Calculated properties

| Crystal | Symmetry | Functional | Tuned percentage of short-range HF exchange [%] | Wannier spread Ω of the orbital used for tuning [Å²] |
|---|---|---|---|---|
| ordered Cd0.25Zn0.75CN2 | C2, No. 5 | an optimally tuned hybrid (PBE-based) | 31.1 | 4.12 |
| BCdCuS3 | Cc, No. 9 | an optimally tuned hybrid (PBE-based) | 25.8 | 0.86 |